DFT results

Formula, Symmetry, Functional, Shear modulus [GPa], Elastic modulus [GPa]
Ti7In3, C2/m, r2SCAN, 47, 123
ScInF6, R-3, r2SCAN, 23, 43
ordered BeTe0.75Se0.25, P-4m2, r2SCAN, 45, 110
Rh2Ta9S6, P-62m, r2SCAN, 53, 140
chalcopyrite CuBSe2, -, r2SCAN, 54, 137
Hf11TiO12N8, Pmm2, r2SCAN, 80, 211
Ag2ZnSiSeS3, Cm, r²SCAN+rVV10, 20, 54
Cd31RuO16Te16, C2, r2SCAN, 15, 41
Y2Pd4P3, I-4m2, r2SCAN, 35, 97
AgC6O2N2H5S, P21/c, r²SCAN+D4, 10, 27
Cu16NiFe7Sn8Se32, Cm, r2SCAN, 22, 58
WFeP, Pnma, r2SCAN, 136, 356